Calculations on HCOOH* decomposition to CHOH* and O* on the (211) face of iridium carrying 1.6 acetylacetonate groups per square nanometer (1.82 nm² cell, acac: acetylacetonate) with harmonic transition-state theory on RPBE//rev-vdW-DF2 (remark: the layer has a lower arrangement that the search missed; counts from the reactant's rearranged layer; the top may be too high, as its layer is in a higher form than the reactant's; the search may have missed a lower arrangement of the layer) yield a log10 of the backward rate constant in s⁻¹ (300 °C, per site at unit coverages) of -0.3.